With DFT (r2SCAN), we obtain for amorphous quaternary In-Ga-Zn-O oxide, In:Ga:Zn = 1:1:4 by atom count (remark: a learned potential made the glass) a share of In atoms with coordination number 4 of 4 %, a share of In atoms with coordination number 5 of 58 % and a share of In atoms with coordination number 6 of 38 %.
With DFT (r2SCAN), we obtain for amorphous quaternary In-Ga-Zn-O oxide, In:Ga:Zn = 5:1:6 by atom count (remark: a learned potential made the glass) a share of In atoms with coordination number 4 of 5 %, a share of In atoms with coordination number 5 of 49 %, a share of In atoms with coordination number 6 of 44 % and a share of In atoms with coordination number 7 of 1 %.